Computed values

Task: estimate the PET-MAD (a learned potential) result for O hopping along NH(for O)-Si⁴⁺-CH2(for O) in amorphous SiO2, model B (around 1: Si-O-Si 117° and 130°) at -2.1% strain.
Answer: energy change in the hop -2.25 eV and migration barrier 1.76 eV

Task: estimate the r2SCAN (VASP, relaxed, arrangements: 3, test path: True) result for N migrating via a 119° Si⁴⁺-O-Si⁴⁺ linkage (across linkage 1) in model A of the amorphous SiO2 network.
Answer: energy change in the hop 0.056 eV and migration barrier 0.835 eV

Task: estimate the PET-MAD (a learned potential) result for B hopping along O-Si⁴⁺-O at a thick rough Si(001)/SiO2 interface, model C (around 20: Si-O-Si 135° and 123°) with charge +1.
Answer: energy change in the hop 0.270 eV and migration barrier 2.13 eV

Q: What does PET-MAD (a learned potential) give for O-to-O hopping of P around Si⁴⁺ in model A of the Si(111)–SiO2 interface (site 40, Si–O–Si = 162° and 120°)?
A: The energy change in the hop is -0.505 eV and the migration barrier is 0.842 eV.

Q: What does PET-MAD (a learned potential) give for the S jump across Si(II)-O-Si(IV) bridge no. 6 (bond angle 136°) in model A of the SiO2/Si(001) interface?
A: The energy change in the hop is 0.272 eV and the migration barrier is 1.98 eV.

Q: What does r2SCAN (VASP, relaxed, test path: True) give for the Si⁰–Si³⁺–O migration step for Ge in structure D of the (110) Si–SiO2 interface (entry 6 with Si–Si = 2.37 Å and Si–O–Si = 125°)?
A: The energy change in the hop is 0.495 eV and the migration barrier is 0.992 eV.

Q: What does HSE06 (VASP, on relaxed structures) give for O hopping along O-Si⁴⁺-O in amorphous SiO2, model G (around 60: Si-O-Si 130° and 148°) at +3.0% strain?
A: The energy change in the hop is -1.43 eV and the migration barrier is 1.74 eV.

Task: estimate the HSE06 (CP2K, on a learned potential's structure) result for carbon migrating across the O–Si(IV)–O unit around site 79 in SiO2 glass (model A, 137° and 138° Si–O–Si bridges).
Answer: energy change in the hop -0.290 eV and migration barrier 1.97 eV

Task: estimate the PET-MAD (a learned potential) result for the Si⁰–Si²⁺–O diffusion pathway for beryllium at the interface between (001) silicon and SiO2 (model A, entry 12: Si–Si = 2.33 Å, Si–O–Si = 138°) subjected to +2.0% strain.
Answer: energy change in the hop -0.983 eV and migration barrier 0.128 eV

Task: estimate the r2SCAN (CP2K, on a learned potential's structure) result for O hopping along CH2(for O)-Si⁴⁺-SiH2(for O) at a Si(001)/SiO2 interface, model B (around 30: Si-O-Si 153° and 157°) at -1.5% strain.
Answer: energy change in the hop -2.01 eV and migration barrier 3.20 eV

Q: What does HSE06 (VASP, on a learned potential's structure) give for a single Na hop via Si⁰-Si²⁺-O (Si(001)/SiO2 interface, model A, entry #10, r(Si-Si) = 2.37 Å, θ(Si-O-Si) = 138°)?
A: The energy change in the hop is -1.97 eV and the migration barrier is 0.346 eV.

Q: What does PET-MAD (a learned potential) give for O hopping along Si⁰-Ge(for Si²⁺)-CH2(for O) at a Si(001)/SiO2 interface, model A (entry 10: Si-Si 2.37 Å, Si-O-Si 138°)?
A: The energy change in the hop is 1.32 eV and the migration barrier is 3.61 eV.

Task: estimate the PET-MAD (a learned potential) result for silicon diffusion via Si⁰-Si²⁺-O at the model A SiO2/Si(001) interface (entry 3, Si-Si bond length 2.40 Å, Si-O-Si bond angle 126°).
Answer: energy change in the hop -0.514 eV and migration barrier 0.121 eV

Q: What does PET-MAD (a learned potential) give for the C jump along CH2–Si(IV)–CH2, with CH2 substituted for O, in model D of the SiO2/Si(110) interface (around site 25, Si–O–Si bond angles 141° and 127°) strained by +1.0%?
A: The energy change in the hop is 3.60 eV and the migration barrier is 3.94 eV.

Q: What does PET-MAD (a learned potential) give for O-to-O hopping of Tl around Si⁴⁺ in model A of the Si(001)–SiO2 interface (site 22, Si–O–Si = 148° and 130°)?
A: The energy change in the hop is 0.805 eV and the migration barrier is 0.978 eV.

Q: What does PET-MAD (a learned potential) give for C hopping along Si⁰-Sn(for Si³⁺)-O at a Si(110)/SiO2 interface, model D (entry 7: Si-Si 2.23 Å, Si-O-Si 127°)?
A: The energy change in the hop is 2.94 eV and the migration barrier is 3.99 eV.

Task: estimate the PET-MAD (a learned potential) result for Se hopping along Si⁴⁺-N(for O)-Ge(for Si⁴⁺) in amorphous SiO2, model B (across 1: Si-O-Si 114°).
Answer: energy change in the hop -0.397 eV and migration barrier 0.969 eV

Q: What does PET-MAD (a learned potential) give for the Si²⁺–O–Si⁴⁺ migration pathway of Se across bridge #15 (142° angle at O) at the model A Si(001)–SiO2 interface for charge state q = +1?
A: The energy change in the hop is 0.591 eV and the migration barrier is 0.649 eV.

Task: estimate the PET-MAD (a learned potential) result for Si hopping along Si²⁺-O-C(for Si⁴⁺) at a Si(001)/SiO2 interface, model B (across 20: Si-O-Si 149°) at +1.4% strain.
Answer: energy change in the hop -0.609 eV and migration barrier 0.419 eV

Q: What does PET-MAD (a learned potential) give for C migration along the NH–Si⁴⁺–O path (NH replacing O) at the Si(001)/SiO2 interface (model A, around site 3, Si–O–Si angles of 124° and 162°)?
A: The energy change in the hop is -0.328 eV and the migration barrier is 2.91 eV.

Task: estimate the PET-MAD (a learned potential) result for O hopping along Si³⁺-CH2(for O)-Si⁴⁺ in amorphous SiO2 with an oxygen vacancy (across 38: Si-O-Si 148°).
Answer: energy change in the hop 0.337 eV and migration barrier 1.62 eV

Task: estimate the PET-MAD (a learned potential) result for Ga diffusion via the O-Al-O path around site 9 in SiO2/Si(110) interface model C (Al on a Si⁴⁺ site, Si-O-Si bond angles of 133° and 155°).
Answer: energy change in the hop 3.03 eV and migration barrier 3.85 eV

Task: estimate the r2SCAN (CP2K, relaxed, mesh: 1, spin orbit: False) result for S hopping along Si³⁺-O-Pt(for Si⁴⁺) at a Si(110)/SiO2 interface, model C (across 12: Si-O-Si 136°) at -0.1% strain.
Answer: energy change in the hop -2.55 eV and migration barrier 0.429 eV

Q: What does PET-MAD (a learned potential) give for the Si⁰–Si²⁺–O diffusion pathway for lithium at the interface between (001) silicon and SiO2 (model A, entry 12: Si–Si = 2.33 Å, Si–O–Si = 138°) subjected to +2.0% strain?
A: The energy change in the hop is 0.541 eV and the migration barrier is 0.762 eV.

Task: estimate the PET-MAD (a learned potential) result for Ge migration along Si¹⁺–O–C (C substituting for Si²⁺) at the Si(110)/SiO2 interface (model A, crossing 10, Si–O–Si angle 139°) under +3.0% strain.
Answer: energy change in the hop -1.29 eV and migration barrier 1.35 eV

Task: estimate the HSE06 result for N migration along the NH–Si⁴⁺–NH path (each NH replacing O) at the Si(110)/SiO2 interface under -1.2% strain (model A, around site 19, Si–O–Si angles of 139° and 147°).
Answer: energy change in the hop -0.196 eV and migration barrier 2.48 eV

Task: estimate the PET-MAD (a learned potential) result for Si hopping along Si¹⁺-NH(for O)-C(for Si²⁺) at a Si(110)/SiO2 interface, model A (across 10: Si-O-Si 139°).
Answer: energy change in the hop -0.988 eV and migration barrier 0.45 eV

Q: What does HSE06 (CP2K, on a learned potential's structure, spin orbit: False) give for As hopping along Si³⁺-O-Ge(for Si⁴⁺) at a Si(001)/SiO2 interface, model B (across 10: Si-O-Si 138°)?
A: The energy change in the hop is -0.974 eV and the migration barrier is 0.222 eV.

Q: What does HSE06 give for P hopping along Si⁰-Si³⁺-NH(for O) at a Si(110)/SiO2 interface, model A (entry 43: Si-Si 2.37 Å, Si-O-Si 145°) at +1.5% strain with charge +1?
A: The energy change in the hop is 1.61 eV and the migration barrier is 1.61 eV.

Q: What does PET-MAD (a learned potential) give for Ge hopping along Si⁰-Si³⁺-CH2(for O) at a Si(110)/SiO2 interface, model D (entry 6: Si-Si 2.37 Å, Si-O-Si 125°)?
A: The energy change in the hop is 0.353 eV and the migration barrier is 0.767 eV.

Task: estimate the PET-MAD (a learned potential) result for Al hopping along Si⁰-Si³⁺-O at a Si(110)/SiO2 interface, model A (entry 34: Si-Si 2.42 Å, Si-O-Si 143°) at -1.2% strain.
Answer: energy change in the hop 0.776 eV and migration barrier 1.66 eV

Q: What does PET-MAD (a learned potential, repeats: 2x2x1) give for Xe hopping along O-Si⁴⁺-O at a Si(001)/SiO2 interface, model B (around 21: Si-O-Si 150° and 141°)?
A: The energy change in the hop is -0.729 eV and the migration barrier is 5.21 eV.